Computed values

1. ScInO<sub>3</sub> (#185), (21-30)-oriented surface: r2SCAN surface energy σ 1.0 J/m^2
2. La<sub>3</sub>ZnCrS<sub>7</sub> (#173), (10-11)-oriented surface: r2SCAN (remark: may be polar) surface energy σ 0.7 J/m^2
3. YZnSn (#194), (10-14)-oriented surface: r2SCAN surface energy σ 1.0 J/m^2
4. SbNS<sub>2</sub>F<sub>6</sub> (#12), (111)-oriented surface: r2SCAN+rVV10 surface energy σ 0.2 J/m^2
5. CuAu-ordered Ga2SbAs (P-4m2), (112) surface: r2SCAN+rVV10 surface energy σ 0.7 J/m^2
6. SrLaFeRuO<sub>6</sub> (#7), (11-3)-oriented surface: r2SCAN surface energy σ 1.3 J/m^2
7. Y<sub>5</sub>Ag<sub>2</sub>Bi (#140), (102)-oriented surface: r2SCAN surface energy σ 1.0 J/m^2
8. MgZr<sub>5</sub>Ru<sub>6</sub> (#71), (112)-oriented surface: r2SCAN surface energy σ 2.5 J/m^2
9. wolframite-type MnMoO<sub>4</sub>, (11-1)-oriented surface: r2SCAN+U surface energy σ 0.7 J/m^2
10. CrMnB3 (Cmcm), (131) surface: r2SCAN surface energy σ 2.3 J/m^2
11. monazite-type BiPO<sub>4</sub>, (010)-oriented surface: r2SCAN surface energy σ 0.5 J/m^2
12. ZnInGeAs<sub>3</sub> (#21), (001)-oriented surface: r2SCAN surface energy σ 0.6 J/m^2